DFT results

Task: estimate the r²SCAN+rVV10 result for a surface Ga atom (bonded to 3 N, and to O of the adsorbate; level with the adsorbate-free surface's top heavy atom; one of 2 alike) beside reacted RuO4 (split into O3Ru (on Ga and N) and O (on Ga)) on bare (10-10) face of GaN (θ = 1.01 nm⁻²) (remark: other products may be lower).
Answer: shortest Ga-N bond distance 1.85 angstrom, longest Ga–N bond length 1.98 angstrom and substrate–adsorbate bond distance d(Ga–O) 1.98 angstrom